DFT results

VO(OiPr)3 adsorbed on bare Cu(111), not dissociated, surface concentration 0.67E14 cm-2 by r2SCAN+rVV10 => shortest interfacial O-Cu bond, adsorbate O to substrate Cu 2.20 Å, largest Δr(C–O) upon adsorption 0.029 Å, largest Δr(V–O) upon adsorption 0.021 Å
O3 on an initially clean (111) surface of Cu2O, not dissociated, surface concentration 0.81E14 cm-2 by r2SCAN+rVV10 (remark: the gap nearly closes, so it's sensitive to the cell and method; distant slab atoms move, so it may depend on the cell's size; the surface is metastable, as it has a lower form) => shortest interfacial O-Cu bond, adsorbate O to substrate Cu 1.86 Å, largest change in O–O bond distance upon adsorption 0.171 Å